With r2SCAN meta-GGA, we obtain for YBaB₁₂ (space group P4/mmm) a density of electronic states g(E) within roughly 0.4 eV on either side of the Fermi level of 0.068 states/eV per atom. Calculations on Cd at the Si position (Cd_{Si}) in orthorhombic platinum silicide (substituted fraction x = 1/16) with r2SCAN meta-GGA yield a density of electronic states g(E) within roughly 0.4 eV on either side of the Fermi level of 0.221 states/eV per atom. Calculations on a neutral vacant Zr site (Va_{Zr}) (site 4 of 4) in Zr₇C₂N₅ (space group C2/m) (42-atom simulation cell) with r2SCAN meta-GGA yield a density of electronic states g(E) within roughly 0.4 eV on either side of the Fermi level of 0.219 states/eV per atom. With TM, we obtain for Cd substituting for Al in Zr3Ta2AlC2 (space group P3m1) (1 in 4) a density of electronic states g(E) within roughly 0.4 eV on either side of the Fermi level of 0.662 states/eV per atom.